hybrid DFT (HSE06) predicts that Al substituting for Si (9-fold site) in LaPd6Si4 (space group P-6m2) (1 in 12) has a mean density of states in a window of roughly ±0.4 eV centred on E_F of 0.334 states/eV per atom.

OFR2 predicts that Zr2AuAl2 (space group C2/m) has a mean density of states in a window of roughly ±0.4 eV centred on E_F of 0.623 states/eV per atom.

rev-vdW-DF2 gives Si3C4 (space group Imm2) a mean density of states in a window of roughly ±0.4 eV centred on E_F of 0.109 states/eV per atom.

rVV10 gives NbCoAl5 (space group P4/mmm) a mean density of states in a window of roughly ±0.4 eV centred on E_F of 0.503 states/eV per atom.